Computed values

the reaction CoCl2* + H* → CoCl* + HCl* on Si-terminated CoSi2(111) precovered with 10.8 H per nm², 1.12 nm² cell
functional: rev-vdW-DF2
remark: the layer rearranges into a higher form than its reference, and a lower one may exist; the barrier may be too low, as DFT didn't follow the whole path
stretched Co-Cl bond length in the TS geometry (bond breaking): 2.75 Å
Cl–H distance in the transition state, forming bond: 1.41 Å
magnitude of the imaginary vibrational wavenumber at the saddle point, slab kept rigid: 50 cm-1
net atomic Bader charges summed over the adsorbate in the transition state: -0.82 e
change in forward activation energy on including zero-point energy: -0.06 eV